vdW-DF3-opt1 gives Pd1 S8 Ti4 [#119] a calculated gap between the highest occupied and lowest unoccupied levels of 0.000 eV. rVV10 gives phosphorus incorporated on the sulfur sublattice (PS) (site 2 of 5) in Pt2 S5 Se3 Sn2 [#6] (on 1 of 10 sublattice sites) a calculated gap between the highest occupied and lowest unoccupied levels of 0.000 eV.